Calculated properties

| compound | space group | case | method | remark | result |
|---|---|---|---|---|---|
| wurtzite GaN | P63mc | B on Ga's site, charge +1, spin 1/2, about C3v symmetry, nucleus: Ga with 4 N at 1.93 to 1.94 Å, 1.93 Å from the atom with the most spin, mean of 3 alike | hybrid DFT (HSE06) | the isotropic part lacks core polarization | ⁶⁹Ga isotropic hyperfine coupling -97.7 MHz; axial hyperfine coupling constant b of ⁶⁹Ga (with A∥ = a + 2b) -0.60 MHz |
| the aqueous half-reaction [MoO2(OH)(H2O)3]⁺ + e⁻ ⇌ [MoO(OH)3(H2O)] + H2O | - | - | PBE0-D3(BJ)/SMD//B3LYP-D4 with no outer waters and a literature proton hydration energy | the same calculation in ωB97M-V/SMD missed its lab check; the method's mean absolute error on like measurements is 0.38 V | standard redox potential (vs. SHE) 0.40 V |
| free-standing (111) slab of polar orthorhombic (Pca21) HfO2 with 5 cation layers | - | polar axis c, with 4 H2O taken up on each face and 1 × (H⁺ taken off on the positive face and H⁺ added on the negative face) per 45 Å² cell | r²SCAN on r²SCAN+rVV10 geometries | not checked against measurements; some molecules are loosely bound and turn easily; sensitive to the arrangement of H | vacuum level offset ΔE_vac (positive polar face minus negative polar face) 1.00 eV |
| clean W(110) surface | - | reaction [C6H13S]* + HfCl4 → Cl* + [C6H13S]HfCl3 at a full inhibitor layer of hexanethiol (bound by HexSH → C6H13S* + ½ H2; 6.1 per nm²), 1.48 nm² cell | rev-vdW-DF2//r²SCAN+rVV10 | not checked against measurements; a higher saddle may lie on the way; an unconfirmed saddle | energy of the transition state with respect to the separated reactants 2.25 eV; activation energy from the adsorbed state 2.45 eV |
| diamond cubic Si | - | B_i defect, charge 0, spin 1/2, about Cs symmetry, nucleus: Si with 4 Si at 2.32 to 2.38 Å, 4.58 Å from the atom with the most spin | r²SCAN on HSE06 geometries | this charge is never the stable one; rough, as it's sensitive to the k-mesh; the isotropic part lacks core polarization | ²⁹Si isotropic hyperfine coupling constant -5.04 MHz; axial component b of the ²⁹Si hyperfine tensor (A∥ = a + 2b) -2.66 MHz |
| non-crystalline In–Ga–Zn oxide with [In]:[Ga]:[Zn] = 2:1:3 | - | Ga atom (bonded to 4 O; to 5 O without the defect; 2.27 Å from the defect) at an O vacancy (charge +2; the missing O was bonded to 2 In, 1 Ga and 1 Zn; nearest metals In at 2.2 Å, Ga at 2.3 Å, In at 2.3 Å, Zn at 2.9 Å and Zn at 3.4 Å) | HSE06 on r²SCAN geometries | such values missed their lab check; a learned potential made the glass; includes a lasting rearrangement of the glass; the sign means little, as η is near 1 | ⁷¹Ga quadrupolar coupling constant C_Q -12.7 MHz |
| non-crystalline In–Ga–Zn oxide with [In]:[Ga]:[Zn] = 10:1:1 | - | In atom (bonded to 5 O and 1 H; to 6 O without the defect; 2.21 Å from the defect) at an O vacancy holding one H (charge -1; as H on metal; the missing O was bonded to 4 In; nearest metals In at 2.2 Å, In at 2.2 Å, In at 2.2 Å, In at 2.3 Å and In at 3.6 Å) | LAK on r²SCAN geometries | such values missed their lab check, which had only other elements; a learned potential made the glass; it may ionize in a larger cell; metals trap two of the electrons, and in HSE06 such forms are almost never as stable as charge +1; the sign means little, as η is near 1 | ¹¹⁵In nuclear quadrupole coupling constant (C_Q) -226 MHz |
| Cu_4 on clean RuAl(110) | - | unreacted with the surface | r²SCAN+rVV10 | this method missed its lab check; the program warned about an electronic state; the slab's magnetism may be an artefact | energy of the heaped or upright form less the flat-lying form 1.15 eV |